Computed values

freestanding (111)-oriented monoclinic Hf0.5Zr0.5O2 (P21/c) thin film with a thickness of 5 cation layers, Hf planes alternating with Zr planes, H2O coverage: 4 per 49 Å² cell on each face by one-shot HSE06 on r2SCAN+rVV10 orbitals and geometries (remark: not checked against measurements) -> energy relative to the bulk monoclinic (P21/c) phase and free H2O at 0 K -20.7 meV per cation
a free-standing (101) film of 5 cation layers cut from tetragonal (P42/nmc) ZrO2, indexed on a 3.6 × 3.6 × 5.2 Å cell, with 2 H2O taken up on each face per 45 Å² cell by r2SCAN+rVV10 (remark: not checked against measurements) -> energy relative to the bulk monoclinic (P21/c) phase and free H2O at 0 K 182.6 meV per cation, energy of the crystal that it was cut from relative to the bulk monoclinic (P21/c) phase 60.9 meV per cation
freestanding (010)-oriented monoclinic HfO2 (P21/c) thin film with a thickness of 6 cation layers, double-sided H2O adsorption, 4 per side per 26 Å² cell by PBEsol on r2SCAN+rVV10 geometries (remark: not checked against measurements) -> energy relative to the bulk monoclinic (P21/c) phase and free H2O at 0 K -313.1 meV per cation